Calculations on BaPt$_{2}$S$_{3}$ (P4$_{1}$2$_{1}$2) (+1.6% biaxial strain in (001), no Poisson relaxation) with PET-OMAD-S (machine-learned potential) yield an E$_{strained}$ − E$_{unstrained}$ of 4.832 meV/atom and an average in-plane stress (tensile positive) of 2.003 GPa.
With LDA+U, we obtain for BaSrCrBiO$_{6}$ (F-43m) a theoretical band gap of 0.0 eV.